{"formula": "Na-doped SnSe (10^17 cm⁻³) grown at 490 °C with an anion share of 1", "xc": "VASP (PBEsol)", "remark": "in holes, at the solubility limit", "log10 of the doping limit per cubic centimeter": 20.63}
{"formula": "GdNiGe3", "sg": "Cmmm", "xc": "r²SCAN", "V/N [Å³/atom]": 18.1}
{"formula": "TiBiO3Cl", "sg": "C2/m", "xc": "HSE06", "calculated smallest direct band-gap energy Eg,dir [eV]": 4.07}
{"formula": "La2Rh2Ga", "sg": "Immm", "xc": "r²SCAN", "V/N [Å³/atom]": 22.1}